Calculations on N_O point defect close to the interface of amorphous Al2O3 on amorphous InGaZnO4 (1.8 Å into the amorphous InGaZnO4 from interface 2, at a site bonded to 2 In + 2 Zn, Fermi level at the VBM of amorphous InGaZnO4, against N2 molecules and O2 molecules) with HISS (remark: one site in one model; includes a wider rearrangement of the stack; not converged with the cell's size; not checked against measurements) yield a ΔHf (q = +2) of 0.97 eV.
Calculations on an unsupported (11-20) film with a thickness of 0.68 nm, made of ruthenium metal [P63/mmc] (5-atomic-layer slab, ordered H adsorption on the top side at a coverage of 5 × 10¹⁴ atoms/cm², conduction along [0001] at 300 K) with r²SCAN (remark: not checked against measurements; magnetic here, unlike the bulk, perhaps spuriously; functionals differ widely on its moments) yield a ballistic conductance per unit width for a Fermi level shift of -0.2 eV of 8.54 G₀/nm, a ballistic conductance per unit width for a Fermi level shift of -0.1 eV of 8.14 G₀/nm, a ballistic conductance per unit width for a Fermi level shift of +0.1 eV of 7.30 G₀/nm and a ballistic conductance per unit width for a Fermi level shift of +0.2 eV of 7.38 G₀/nm.
Calculations on Ti at the Ga position neighboring Zn at the Ga position in beta-gallia [C2/m] (charge +1, spin 1/2, on the Ga site with 4 O at a mean 1.84 Å and the Ga site with 6 O at a mean 2.00 Å, about C1 symmetry, nucleus: Zn with 4 O at 1.90 to 1.99 Å, part of the defect, 1.99 Å from the atom with the most spin) with DD-PBE0 on HSE06 geometries (remark: the isotropic part lacks core polarization) yield a ⁶⁷Zn isotropic hyperfine interaction A_iso of -10.5 MHz and a ⁶⁷Zn anisotropic hyperfine constant b (A∥ = a + 2b) of -1.13 MHz.
Calculations on the etch step (*GeCl)(*Si)2SiCl + Cl2(g) → (*Si)2SiCl2 + *GeCl2 (Cl2 breaking the Si-Ge dimer bond) on Cl-terminated Si0.5Ge0.5(100)-(2×1) with one Cl per dimer atom (Si site, nearest neighbors before the step: Cl 2.05 Å, Si 2.34 Å, Si 2.36 Å, Ge 2.47 Å, bond broken: 2.47 Å, cell area: 1.22 nm²) with r2SCAN+rVV10 (remark: its k-points omit Γ, so the gap may be too wide; one random arrangement of the alloy) yield a pre-reaction highest occupied energy level of the slab with respect to vacuum of -6.30 eV and an energy of the lowest unoccupied state of the initial slab, referenced to vacuum of -4.82 eV.
With HSE, we obtain for C on N's site with added H near the interface of Al2O3 on GaN(0001) (1.5 Å from the Al2O3/Ga-face GaN(0001) interface (interface 1), on the GaN side) (remark: one site in one model; its depth differs with its charge; not checked against measurements) an E_pass (vs. H2 molecules, EF at GaN midgap, exothermic if negative) of -0.76 eV.
With HSE, we obtain for Be at the Ga position neighboring P at the N position in gallium(III) nitride (charge 0, spin 1/2, about Cs symmetry, nucleus: Be with 3 N at 1.73 to 1.74 Å and 1 P at 2.25 Å, part of the defect, 2.25 Å from the atom with the most spin) a principal ⁹Be hyperfine coupling smallest in magnitude of 0.98 MHz, a principal ⁹Be hyperfine coupling of middle magnitude of 5.52 MHz and a largest in absolute value of the three ⁹Be principal hyperfine couplings of 5.54 MHz.
Calculations on the first transition state for acid hydrolysis with H3O⁺ of the InP cluster model In(OH)2(H2O)-PH2 at its In-P bond, in water (3 further explicit waters, etchant at 1 mol/L, hydrolysis; at this point: 3 H transfers) with B3LYP-D4/C-PCM yield a length of the In–P bond to the leaving group of 2.523 Å and a magnitude of the imaginary vibrational frequency of 1142 1/cm.
With r2SCAN+rVV10, we obtain for a neutral S atom on Si's site in clean Si(001)-2×1, with its top layer of As (2.36 nm² cell) (remark: the dopant has lost some of that site's bonds) a mean S–host bond length in the fourth atomic layer (between the dimer rows) of 2.24 Å.
With harmonic transition-state theory on optB88-vdW//rev-vdW-DF2, we obtain for the reaction SiN(CH2CH(CH3)(O))(CH3)2* → dmap* + Si* on Ni(111) (dmap: 1-dimethylamino-2-propoxide) (remark: the same calculation in rev-vdW-DF2 missed its lab check on barriers) a log10(kf/s⁻¹) at 200 °C of 11.2, a log10(kf/s⁻¹) at 300 °C of 11.6, a log10(kf/s⁻¹) at 400 °C of 11.9 and a log10 of the reverse rate constant in s⁻¹ at 300 °C, per site at unit coverages of 8.1.
With HSE, we obtain for Er at the Mg position in ordered Mg0.5Zn0.5O [Pmc21] (chemically ordered alloy, elemental reservoirs (Δμi = 0 for all species)) (remark: the guest's 4f shell is frozen; not checked against measurements) a midgap formation energy of -2.24 eV, a most stable charge state with the Fermi level at midgap of 1 e and a charge-state +1 formation energy (EF at the VB maximum) of -4.17 eV.
Calculations on the reaction Al(N(CH3)2)3* → Al(N(CH3)2)2* + N(CH3)2* on Al/Ni-terminated NiAl(110) precovered with 1.2 iPr-dad per nm² (1.64 nm² cell, iPr-dad: 1,4-diisopropyl-1,4-diazabutadiene) with r2SCAN+rVV10//rev-vdW-DF2 (remark: the same calculation in rev-vdW-DF2 missed its lab check on clean surfaces' barriers) yield an Ea from the adsorbed reactant of 0.95 eV and a ΔEa,app (covered − clean), with gas-phase reference states of 0.55 eV.
Calculations on antisite As on the Ga sublattice neighboring antisite Ga on the As sublattice in gallium(III) arsenide (charge 0, atom: As with 4 Ga at 2.44 to 2.49 Å, 3.9 Å from the defect) with r2SCAN ΔSCF (remark: such values missed their lab check; one k-point can split like atoms by about 0.3 eV) yield an As 3d core-level binding energy shift from the defect-free crystal of -0.18 eV, an As 3d BE shift due to initial-state effects, relative to the perfect lattice of -0.16 eV and a core-hole screening component of the arsenic 3d XPS chemical shift vs. the defect-free crystal of -0.02 eV.
Calculations on C on O's site next to F on O's site in HfO2 [Pca21] (charge +2, spin 1/2, on the O site with 3 Hf at a mean 2.10 Å and the O site with 3 Hf at a mean 2.10 Å, about C1 symmetry, nucleus: Hf with 6 O at 2.09 to 2.30 Å and 1 C at 2.23 Å, 2.23 Å from the atom with the most spin) with DD-PBE0 on HSE06 geometries (remark: the electron may be partly the host's own; the isotropic part lacks core polarization) yield an isotropic hyperfine coupling constant of ¹⁷⁷Hf of 29.2 MHz and a ¹⁷⁷Hf anisotropic hyperfine parameter b (A∥ = a + 2b) of 7.24 MHz.
Calculations on interstitial P (P_i) diffusion in iridium dioxide [P42/mnm] (fastest direction: [001], at 1 bar PH3 and 1 bar H2, dilute limit, compound formation neglected) with r2SCAN+rVV10 + harmonic transition-state theory on rescaled r2SCAN geometries and vibrations (remark: not checked against measurements; one saddle of the network is mostly a move of host atoms, with an assumed prefactor; reaching this path from the most stable site may cost more) yield a common logarithm of the permeability coefficient in atoms per metre per second at 100 °C of -29.2, a common logarithm of the permeability coefficient in atoms per metre per second at 400 °C of -6.1 and a common logarithm of the permeability coefficient in atoms per metre per second at 800 °C of 4.8.
Calculations on a Zn atom (with a share of the trapped electrons; neighbours O at 1.90, 1.96 and 2.08 Å; nearest metal Zn at 2.62 Å; 3.04 Å from the defect) at interstitial H (charge -1; as a hydroxyl; nearest metals Ga at 2.3 Å, In at 2.8 Å, In at 2.8 Å, In at 2.9 Å and Ga at 2.9 Å) in amorphous In-Ga-Zn-O (In:Ga:Zn = 2:3:1) with r²SCAN (remark: a learned potential made the glass; metals trap two of the electrons, and in HSE06 such forms are almost never as stable as charge +1; includes a lasting rearrangement of the glass) yield a s-electron gain inside the atomic sphere vs. the same atom with no defect of 0.06.
Calculations on an Ag interstitial in β-trisilicon tetranitride (charge 0, spin 1/2, about C3h symmetry, nucleus: N with 3 Si at 1.75 to 1.77 Å and 1 Ag at 2.53 Å, 2.53 Å from the atom with the most spin, mean of 3 alike) with HSE yield a ¹⁴N principal hyperfine coupling constant (smallest in magnitude) of 10.9 MHz, an intermediate-magnitude principal value of the ¹⁴N hyperfine tensor of 11.1 MHz, a ¹⁴N HFC tensor principal value of greatest magnitude of 19.9 MHz and a core-polarization correction to the ¹⁴N Fermi-contact hyperfine coupling of -2.75 MHz.
Calculations on Al on C's site next to Be on C's site in C [Fd-3m] (charge 0, spin 1/2, about Cs symmetry, nucleus: Al with 6 C at 1.87 to 2.22 Å and 1 Be at 1.94 Å, part of the defect, 1.97 Å from the atom with the most spin) with HSE (remark: the isotropic part lacks core polarization) yield a ²⁷Al principal hyperfine constant Aii (smallest in magnitude) of -42.0 MHz, a ²⁷Al principal hyperfine constant Aii (middle in magnitude) of -80.0 MHz and a largest-magnitude principal component of A(²⁷Al) of -83.1 MHz.
Calculations on Sb_Ta at the 1/2⟨111⟩ edge dislocation in tantalum metal [Im-3m] (b = 1/2⟨111⟩, ξ ∥ ⟨112⟩, (110) glide plane, defect repeated periodically every 8.0 Å along the line) with GGA-PBEsol yield a shortest bond length of Sb at the dislocation core of 2.83 Å, a Löwdin atomic charge of Sb at the dislocation core of -0.01 e, a distance of the lowest-energy site from the dislocation core centre of 1.9 Å and an excess Voronoi volume of its most stable site in the clean dislocation core of 11.5 %.
Calculations on CH3CH2CH3 on Co/Si-terminated CoSi2(110) with rev-vdW-DF2 yield a ΔE_ZPE,ads of -0.01 eV, a net Bader charge of the adsorbate of -0.01 e, a change in work function due to adsorption of one adsorbate per 1.21 nm² of -0.30 eV and a largest harmonic frequency of the adsorbed species of 3000 1/cm.
With PBE0-D3(BJ) on r2SCAN+rVV10 geometries, we obtain for the reaction Si-O + NH3 → Si-NH2 + H-O of one molecule with one Si-O bond in HfSiO4 (amorphous) (avg. over 3 typical bond sites) (remark: barely checked against measurements; a learned potential made the glass; probably about 0.2 eV too low, to judge by coupled cluster on molecules; the search is unsure in glasses with a metal; at some sites the attacked bond doesn't fully break; the search may have missed a lower form; includes the molecule's move from another atom, where it may react more easily; at some sites a higher saddle may lie on the way) an energy barrier relative to the most stable pre-reaction complex at the bond of 2.40 eV.
Calculations on an In atom (bonded to 6 O; 3.94 Å from the defect) at interstitial H (charge -1; as a hydroxyl; nearest metals In at 2.5 Å, In at 2.5 Å, In at 2.6 Å, In at 2.8 Å and Ga at 3.0 Å) in amorphous indium gallium oxide with an atomic In:Ga ratio of 1:1 with r²SCAN (remark: such values missed their lab check, which had only other elements; a learned potential made the glass; metals trap two of the electrons, and in HSE06 such forms are almost never as stable as charge +1; includes a lasting rearrangement of the glass; the sign means little, as η is near 1) yield a ¹¹⁵In C_Q of -110 MHz and an asymmetry parameter η of the electric field gradient tensor of 0.92.
With ωB97M-V/SMD//B3LYP-D4 with 12 explicit outer waters and a learned potential's vibrations, we obtain for the aqueous conversion of [RuO2(H2PO4)(OH)(H2O)] (trigonal bipyramidal, singlet, ligand bound by 1 phosphoryl O, protonated at phosphoryl O ×2) to [RuO2(H2PO4)(OH)(H2O)] (trigonal bipyramidal, triplet, ligand bound by 1 phosphoryl O, protonated at phosphoryl O ×2) (ligand, in any protonation state: phosphate) (remark: not checked against measurements; unsure by about 10 kJ/mol; a closed shell was kept, though an open one is lower) a standard free energy change ΔG° at 25 °C of 1.0 kJ/mol.
Calculations on Ta at the Al position in α-aluminium oxide (charge 0, spin 1, about C3 symmetry, nucleus: Al with 6 O at 1.84 to 1.98 Å, 3.57 Å from the atom with the most spin, mean of 3 alike) with HSE (remark: the sign means little, as η is near 1) yield a quadrupole coupling constant CQ(²⁷Al) of 2.38 MHz and a ηQ of 0.98.
With r2SCAN+rVV10, we obtain for SiH2(NEt2)2 adsorbed on bare Pd(111) (coverage 0.61 per nm², intact) (remark: at best metastable, as a reacted form is lower in r2SCAN+rVV10) a shortest bond from adsorbate H to surface Pd of 2.04 Å, a largest C-H bond length change, adsorbed minus free molecule of 0.045 Å, a largest Si-N bond length change, adsorbed minus free molecule of 0.028 Å and a largest C-N bond length change, adsorbed minus free molecule of -0.014 Å.
With r²SCAN, we obtain for an O atom (bonded to 1 In and 3 Zn; 3.00 Å from the defect) at an O vacancy holding one H (charge -1; as H on metal; the missing O was bonded to 1 In and 3 Zn; nearest metals Zn at 1.9 Å, Zn at 2.0 Å, Zn at 2.1 Å, In at 2.6 Å and Zn at 3.1 Å) in amorphous indium zinc oxide with an atomic In:Zn ratio of 1:5 (remark: such values missed their lab check; a learned potential made the glass; metals trap two of the electrons, and in HSE06 such forms are almost never as stable as charge +1) a ¹⁷O NMR quadrupolar coupling parameter C_Q of 2.44 MHz and an asymmetry parameter η of the electric field gradient tensor of 0.33.
With r2SCAN + one-dimensional multiphonon theory with HSE06 coupling, we obtain for Bi at the Ti position in anatase (titania) (μ_tot(q = 0) = 1 μB, μ_tot(q = -1) = 0 μB) (remark: one charge is never the lowest (negative U); from an extrapolated curve; other routes probably dominate; depends on where the coupling is taken; such values missed their lab check badly, and real capture can be far faster) a σn(T = 300 K) for direct multiphonon capture of an electron at a defect of charge 0 of 8.7e-19 cm².
Calculations on the gas-phase protolysis TaH3Cp2 + CH3SH → TaH3(CH3S)Cp + CpH with ωB97M-V//ωB97X-D3(BJ) (remark: this method missed its lab check on activation energies; part of the path wasn't followed, so the barrier may be higher) yield an enthalpy of the singlet transition state relative to the separated reactants at 298 K of 176.8 kJ/mol.
With optB88-vdW//rev-vdW-DF2, we obtain for the reaction CoCl2* → CoCl* + Cl* on Al/Co-terminated CoAl(110) precovered with 17.6 Co per nm² (0.91 nm² cell) (remark: the same calculation in rev-vdW-DF2 missed its lab check on clean surfaces' barriers; it may split as it lands; the barrier may be too high, as the path starts above the reactants' lowest state) an Ea from the adsorbed reactant of 0.35 eV.
Calculations on a normal Si–Si bond carrying 2 additional H atoms close to the interface of Si4O5N2 on Si(001) (in the silicon, 1.0 Å away from interface 1) with r²SCAN (remark: one site in one model; a metastable level in HSE06; its rebonding leaves an atom further out short of a bond; the defect moves or rebonds away from this site; the same calculation in HSE06 missed its lab check) yield an ε(+2/+1) − E_VBM, Si of 0.31 eV.
Calculations on an O atom (neighbours Ga at 1.83 Å (which has 4 O), Ga at 1.91 Å (5 O), In at 2.07 Å (6 O)) in amorphous In-Ga-Zn-O (In:Ga:Zn = 2:1:1) (melt-quench model no. 6, without defects, 1 eV smearing, energy calibration from the experimental ZnO peak position) with LAK with a full core hole on r2SCAN geometries (remark: not checked against measurements; a learned potential made the glass) yield a maximum cross-section σ_max of the 1st of 2 O K-edge absorption peaks of 1.46 Mb and an O K-edge absorption cross section at the 2nd of 2 peaks of 0.66 Mb.
Calculations on Ga-doped Σ9 (221)[1-10] symmetric tilt grain boundary in bcc Mo (A = 0.89 nm² per solute) with r²SCAN (remark: only its sign was checked against measurements) yield a free-surface minus interface segregation energy per solute atom (Rice-Wang, negative = embrittling), with the most stable site on either fracture surface of -0.64 eV and a W_sep(segregated) − W_sep(clean), solute at the lowest-energy site on either fracture surface of -0.11 J m⁻².
Calculations on an O atom (bonded to 1 In and 2 Ga; 3.25 Å from the defect) at an O vacancy (charge +2; the missing O was bonded to 2 In and 1 Ga; nearest metals In at 2.3 Å, Ga at 2.7 Å, In at 2.8 Å, Ga at 3.1 Å and Ga at 3.3 Å) in amorphous In-Ga-Zn-O (In:Ga:Zn = 1:4:1) with HSE06 on r2SCAN geometries (remark: such values missed their lab check; a learned potential made the glass) yield a ¹⁷O NMR quadrupolar coupling parameter C_Q of 5.39 MHz.